a SnS-type SnSiSeTe monolayer with Si and Te on top and Sn and Se on the bottom (lowest form kept from a search in a 3×1 cell, on the polar form's lattice, space group P1) was studied in r2SCAN+rVV10 (remark: not checked against measurements; only roughly relaxed, and may have returned to the polar or another known form), where its magnitude of the electrostatic potential step across it equals 0.44 V and its out-of-plane distance Δz between the two surface atomic planes equals 5.13 Å.